Calculated properties

With r2SCAN+rVV10, we obtain for tetrakis(ethylmethylamido)hafnium adsorbed on a full inhibitor layer of 3-hexyne (bound by hexyne → C6H9* + ½ H2; 2.7 per nm²) on Cu(111) (clean surface) (1.48 nm² cell) (remark: not checked against measurements) a molecular E_ads, negative for exothermic adsorption of -0.81 eV. Calculations on free-standing TiO2 in the rutile structure (P42/mnm, (110) slab, thickness = 4 cation layers) (2×1 cell, with 5 H2O taken up on each face per 38 Å² cell) with r2SCAN+rVV10 (remark: not checked against measurements) yield a cation interlayer relaxation Δd_1,2 vs. bulk (counted from the surface inward, top and bottom averaged) of 0.3 % and a cation interlayer relaxation Δd_2,3 vs. bulk (counted from the surface inward, top and bottom averaged) of 0.4 %.